Calculated properties

compound  case  method  remark  result
a-Si2N2O with NH2, OH and NH surface densities of 1.7, 3.4 and 3.4 nm⁻²  reaction N-H* + SiMe3(NMe2) → N-SiMe3* + HNMe2 (SiMe3(NMe2) = (dimethylamino)trimethylsilane), surface cell area 1.18 nm²  ωB97M-V//r²SCAN+rVV10  r2SCAN+rVV10 missed its lab check on barriers; its edge-sharing tetrahedra may be unusually reactive; one patch of a glass that a learned potential made; the slab has a lower form  ΔE‡ (from the adsorbed state) 1.13 eV; ETS relative to the separated reactants 0.31 eV
an isolated pair of neutral Cu and Sb atoms  lowest electronic state found, classical scattering by the repulsive part of the potential, by centre-of-mass energy  scalar-relativistic PBE0  not checked against measurements  momentum transfer cross-section σmt at a collision energy of 100 eV 4.36 Å²; momentum transfer cross-section σmt at a collision energy of 300 eV 2.82 Å²; momentum transfer cross-section σmt at a collision energy of 1000 eV 1.54 Å²; momentum transfer cross-section σmt at a collision energy of 3000 eV 0.816 Å²